Cu3Al2Te6 (R3) was studied in PBEsol, where its ΔH$_f$ equals -0.15 eV atom⁻¹.
Within BEEF-vdW, YPdBC (P4/nmm) (remark: doubtful: it includes the strain energy of another functional's geometry) is found to have a ΔH$_f$ of -0.55 eV atom⁻¹.
Within PBEsol, NiGa$_3$ (P4$_2$/mnm) is found to have a ΔH$_f$ of -0.22 eV atom⁻¹.
Pb$_2$SnSSe$_2$ (P-3m1) was studied in HSE06 (remark: doubtful: it includes the strain energy of another functional's geometry), where its ΔH$_f$ equals -0.52 eV atom⁻¹.